Simulation summary

According to r²SCAN, the (01-11) face of Sm2O2Se (P-3m1) (O termination above Sm) (remark: 4f levels left out) has an occupied surface-state level above the bulk VBM of 0.21 eV and a mean in-plane tensile surface stress of 1.3 N/m.
At the r²SCAN level, the (110) face of LiSbF4 (lithium tetrafluoroantimonate) (P213) (F termination above Li) shows an occupied surface-state level above the bulk VBM of 0.31 eV, a bulk CBM minus lowest unoccupied surface-state energy of 0.13 eV and a mean in-plane tensile surface stress of 0.2 N/m.